Ta(NMe2)5 adsorbed on hydroxylated monoclinic ZrO2(-111), with 4.5 bridging OH per nm², coverage 0.75 per nm², intact; RPBE-D3//r²SCAN+rVV10 (remark: not checked against measurements; at best metastable, as a reacted form is lower in r2SCAN+rVV10; a bond of the surface opens); E_slab+ads − E_slab − E_ads,free -1.34 eV
the gas-phase reaction Sb(OH)2 → Sb(OH) + OH; r²SCAN-D4//PBE0-D3(BJ) (remark: not checked against measurements); bond dissociation enthalpy at 298 K 327.6 kJ/mol
methylated amorphous SiO2 (a model of SiOCH), with 2.8 Si-CH3 and 1.4 OH per nm², inhibitor layer of (3-aminopropyl)triethoxysilane (bound by APTES + H* → SiC7H18NO2* + C2H6O), 1.45 nm² cell; HSE06-D3(BJ)//r²SCAN+rVV10 (remark: r2SCAN+rVV10 missed its lab check on layers' densities and losses; another form might fill its gaps; one patch of a glass that a learned potential made; the slab may have a lower form; this layer may not form); ΔE per molecule added, θ = 0 → 0.7 nm⁻² -1.10 eV; ΔE per molecule added, θ = 0.7 → 1.4 nm⁻² 0.31 eV
bare Cu(111) vs. a-SiO2 (4.1 OH/nm²), initial uptake of HfI4 after the inhibitor bis(dimethylamino)dimethylsilane (100 Pa; a layer with a one-molecule gap in each cell wherever it stays), precursor at 10 Pa; transition-state theory on optB88-vdW//r²SCAN+rVV10 (no better than guessing on published processes) (remark: r2SCAN+rVV10 missed its lab check on sticking probabilities; first steps on ideal surfaces, not a film's selectivity; one patch of a glass that a learned potential made; the reference surface relaxed to a lower form; the slab has a lower form; this approach missed its lab check on selectivity; uptake on Cu(111) may be too high; uptake on SiO2 may be too high); log10 of the uptake rate ratio of Cu(111) to SiO2 at 150 °C 0.5; log10 of the uptake rate ratio of Cu(111) to SiO2 at 250 °C 1.4; log10 of the uptake rate ratio of Cu(111) to SiO2 at 350 °C 1.2
amorphous InGaZnO4 surface with 6.9 OH groups per square nanometer, reaction O-H* + AlMe2(OiPr) → O-AlMe(OiPr)* + CH4 (first ligand exchange), 1.16 nm² cell; RPBE//r²SCAN+rVV10 (remark: not checked against measurements; includes a rearrangement of the surface; one patch of a glass that a learned potential made); binding energy of the reactant to the surface (negative if bound) -1.24 eV
hydrogen interstitial near the heterointerface of an amorphous Al2O3 film on amorphous InGa3Zn2O8, 1.5 Å into the amorphous InGa3Zn2O8 from interface 2, bonded to 1 O at charge +1, bonded to 1 Al + 1 Zn at charge -1; HSE06 (remark: one site in one model; one charge is only metastable; the glass itself may hold the carrier; this method missed its lab check); E_t − E_v (+1/-1), a-InGa3Zn2O8 3.72 eV; E_CBM(a-InGa3Zn2O8) − ε(+1/-1) -0.86 eV; E_t − E_v (+1/-1), a-Al2O3 3.34 eV; E_CBM(a-Al2O3) − ε(+1/-1) 2.10 eV
SiH3 adsorbed on the fluorinated α-Al2O3(0001) surface with a bridging F density of 15.3 nm⁻², coverage 0.73 per nm², intact; HSE06-D3//r²SCAN+rVV10 (remark: not checked against measurements); E_slab+ads − E_slab − E_ads,free -0.24 eV
the aqueous cleavage of the Si-O bond of SiF3-OB(OH)2 (a cluster model of borosilicate glass) by H3PO4, 3 further explicit waters, etchant at 1 mol/L, associative path; ωB97M-V/SMD//B3LYP-D4 (remark: this method missed its lab check); G(product complex) − G(separated reactants) at 25 °C 16.5 kJ/mol
the second transition state in the aqueous oxidation of the Ge-Si bond of Ge(OSiH3)2(SiH3)-SiH3 (a cluster model of SiGe under its native oxide) by peracetic acid, 3 further explicit waters, etchant at 1 mol/L, multistep oxidation; at this point: Si-O forms and Ge-O breaks; B3LYP-D4/C-PCM; interatomic distance r(Ge-Si) for the bond to the departing group 2.399 angstrom; magnitude of the unstable-mode frequency 79 1/cm
non-crystalline In–Ga–Zn oxide with [In]:[Ga]:[Zn] = 1:3:2, O atom (neighbours Ga at 1.81 Å (which has 4 O), Zn at 1.96 Å (4 O), In at 2.11 Å (5 O)), defect-free, quenched sample 2, 1 eV broadening, energy scale calibrated to ZnO's measured peak; LAK with a full core hole on r²SCAN geometries (remark: such values missed their lab check; a learned potential made the glass); O K-edge absorption onset at a cross section of 0.25 Mb 532.13 eV; absorption-weighted mean photon energy ⟨E⟩ at the O K edge from 528 to 548 eV 538.71 eV; energy position of peak 1 of 3 in the O K-edge X-ray absorption near-edge structure 534.3 eV; O K-edge NEXAFS peak energy (2nd peak out of 3) 535.9 eV; hν at O K-edge XAS peak 3 of 3 538.0 eV
ZrGeTe (space group P4/nmm), r2SCAN structure; LAK; specific Sharvin conductance, (001) plane 0.0733 ×10¹⁵ S/m²; specific Sharvin conductance, (100) plane 0.302 ×10¹⁵ S/m²; specific Sharvin conductance, (110) plane 0.280 ×10¹⁵ S/m²; specific Sharvin conductance, (101) plane 0.286 ×10¹⁵ S/m²; specific Sharvin conductance, (111) plane 0.271 ×10¹⁵ S/m²
TiN (space group Fm-3m), suspended (100)-oriented film, 0.85 nm in thickness,, 4 atomic layers; RPBE on rescaled r²SCAN geometries; density of states at the Fermi level 0.641 states/(eV atom)
substitutional defect Cl_Se in an unsupported 1T-ZrSe2 sheet one monolayer thick; HSE06 (remark: a carrier spreads over the cell; such sites, shapes and spins missed their lab check); M_tot (spin only, q = 0) 1 μ_B; nearest-neighbour Cl–Zr distance in charge state 0 2.74 angstrom; Bader charge on Cl (q = 0) -0.75 e
amorphous In-Ga-Zn oxide (In:Ga:Zn = 1:1:2), O atom (bonded to 1 In, 1 Ga and 1 Zn at 1.87 to 2.10 Å), defect-free, quenched sample 6; LAK on r²SCAN geometries (remark: such values missed their lab check; a learned potential made the glass; the sign means little, as η is near 1); electric quadrupole coupling constant C_Q of the O-17 nucleus -4.17 MHz
solid Pd(C8H8F6NO2)2 (C8H8F6NO2 has SMILES COCCN=C(C=C([O-])C(F)(F)F)C(F)(F)F), molecular crystal, space group P-1, 2 formula units per primitive cell, an ordered model of a disordered crystal; rev-vdW-DF2; D_calc 2.009 g/cm³
zinc–ruthenium neutral-atom pair in isolation, lowest electronic state found, relative to the separate atoms; scalar-relativistic r²SCAN (remark: not checked against measurements); energy relative to the separated atoms at R = 2.2 Å -0.478 eV; energy relative to the separated atoms at R = 2.4 Å -0.757 eV
amorphous HfO2 with 6.7 OH per nm², HfCl4 adsorbed on a full inhibitor layer of butylamine (bound by BuNH2 + OH* → C4H10N* + H2O; 4.2 per nm²), 1.19 nm² cell, gas at 10 Pa; transition-state theory on r²SCAN+rVV10 (remark: not checked against measurements; it binds more strongly between the inhibitors; one patch of a glass that a learned potential made; rates may be too high at low temperature; with estimated vibrations); base-10 logarithm of the equilibrium fractional coverage of the intact adsorbate at 250 °C, without reactions -8.0
a-Si3N4 with 4.3 NH2/nm² and 4.3 NH/nm², reaction Mo(CO)6 → MoC6O6(NH2)* (in which the surface's Si-N bond parts, with what it took from the surface in brackets) at a full inhibitor layer of trichloro(propyl)silane (bound by Si(nPr)Cl3 + H* → SiC3H7Cl2* + HCl; 2.6 per nm²), less one molecule per cell,, 1.16 nm² cell; ωB97M-V//r²SCAN+rVV10 (remark: not checked against measurements; its edge-sharing tetrahedra may be unusually reactive; one patch of a glass that a learned potential made; the slab has a lower form); ΔE, separated reactants → adsorbed products 0.41 eV
SnCl4 on the bare p(2×2)-reconstructed Si(100) surface with buckled dimers, coverage 0.85 per nm², intact; HSE06-D3//r²SCAN+rVV10 (remark: the same calculation in r2SCAN+rVV10 missed its lab check; partly dissociated, with a bond stretched by over 18%; at best metastable, as a reacted form is lower in r2SCAN+rVV10); E_slab+ads − E_slab − E_ads,free -4.62 eV
the reaction CHCCHC* → CHCCH* + C* on Ir(111); RPBE//rev-vdW-DF2 (remark: not checked against measurements); Δ_rE for separately adsorbed species 0.17 eV
chlorine abstraction by the Si-terminated NiSi2(111) surface (SiCl3N(C(CH3)(NCH(CH3)2))(CH(CH3)2)* → SiCl2N(C(CH3)(NCH(CH3)2))(CH(CH3)2)* + Cl*); harmonic transition-state theory on r²SCAN+rVV10//rev-vdW-DF2 (remark: the same calculation in rev-vdW-DF2 missed its lab check on barriers; a lower, chelated state may have been missed; the saddle is mainly another motion than the bond's breaking); log10 of the forward rate constant in s⁻¹ at 200 °C 3.7; log10 of the forward rate constant in s⁻¹ at 300 °C 5.0; log10 of the forward rate constant in s⁻¹ at 400 °C 5.9
4H-SiC, C-site vacancy paired with a substitutional P impurity at the Si site, 4H polytype, charge +2, spin 1/2, on the quasi-cubic site of C and the quasi-cubic site of Si, about C3v symmetry, nucleus: P with 3 C at 1.81 Å, part of the defect and with the most spin; HSE06; spin density integrated over the atom's Voronoi cell 0.357 electrons; s-orbital spin population in the atom's PAW sphere 0.051 electrons; integrated p spin density inside the atomic PAW sphere 0.210 electrons; integrated d spin density inside the atomic PAW sphere 0.003 electrons
monoclinic (P21/c) ZrO2 with Al on 6.25% of the cation sites, Ge on 3.12% of the cation sites and compensating vacancies on 1.56% of the O sites, stress-free, one quasi-random Zr29Al2GeO63 cell; PBEsol; ε_r^S (static, mean) 20.2; lowest principal low-frequency permittivity at constant strain, electronic plus ionic 17.6; middle principal static relative permittivity at fixed strain 20.6; largest principal static relative permittivity ε^S 22.3
clean tungsten (110) surface, Mo(CO)6 adsorbed on a full inhibitor layer of ethanethiol (bound by EtSH → C2H5S* + ½ H2; 6.1 per nm²), less one molecule per cell,, 1.48 nm² cell, gas at 10 Pa; transition-state theory on r²SCAN+rVV10 (remark: not checked against measurements; with estimated vibrations); base-10 logarithm of the equilibrium fractional coverage of the intact adsorbate at 250 °C, without reactions -8.7